Calculated properties

formula & symmetry & theory & remark & mean density of states in a window of roughly ±0.2 eV centred on E$_F$ [states/eV per atom] \\
\hline
B2 CuPd & #221 & PBEsol & doubtful & 0.688 \\